Formula	Space group	System	Method	Remark	Result
added hydrogen atom in amorphous TiN	-	in one cell, at the highest saddle of the easiest endless path, with nearby atoms N 1.31, N 1.37, Ti 2.07, Ti 2.13, Ti 2.36, Ti 2.54, Ti 2.58 Å away	r²SCAN	a learned potential made the glass	Bader charge of H 0.39 e; rough partial volume of H 1.9 Å³; largest displacement of a host atom (one of N) 0.51 Å
interstitial H in non-crystalline Ga-Zn oxide of metal ratio Ga:Zn = 1:1	-	defect charge 0, Zn–H bond of 1.68 Å, H to nearest O 2.38 Å	r²SCAN	a learned potential made the glass	Bader charge of H -0.14 e
interstitial H in non-crystalline In-Zn oxide of metal ratio In:Zn = 1:1	-	H attached to both Zn (1.71 Å) and In (2.09 Å), 2.23 Å from the closest O, charge state q = 0	r²SCAN	a learned potential made the glass	Bader charge of H -0.22 e
cubic InP (indium phosphide)	#216	cleavage fracture along a (110) sheet of H_i defects, H sheet density 4.05/nm² (1 per primitive cell of the plane), electrically neutral cell, separated between planes spaced 2.09 Å, both halves ending in In and P, relaxed surface carrying H after separation	r²SCAN	-	Bader charge of H -0.44 e; shortest H-P distance 1.416 Å; height of H above the outermost host atom 0.87 Å; magnetic moment of H 0.00 μB
hexagonal AlTa2C	#194	hydrogen trapped by the tantalum vacancy, H adjacent to 1 Al and 2 Ta	r²SCAN	-	Bader charge of H -0.79 e; Bader volume of H 7.1 Å³
tetragonal CuAl2 (copper dialuminide)	#140	interstitial H atom, θ-phase supercell with 96 lattice sites	r²SCAN	-	Bader charge of H -0.90 e; shortest H-Al distance 1.63 Å; coordination number of H 2; relaxation volume 6.0 Å³; lowest principal value of the elastic dipole tensor 1.2 eV; middle principal value of the elastic dipole tensor 2.6 eV
one H trapped in an O vacancy in amorphous Ga2O3	-	q = 0, H–Ga = 1.66 and 2.15 Å, nearest O at 2.47 Å from H	r²SCAN	a learned potential made the glass	Bader charge of H -0.48 e
O vacancy occupied by a single H atom in amorphous In-Ga-Zn-O (In:Ga:Zn = 1:1:2)	-	H attached to both Ga (1.66 Å) and In (2.17 Å), 2.38 Å from the closest O, charge state q = 0	r²SCAN	a learned potential made the glass	Bader charge of H -0.46 e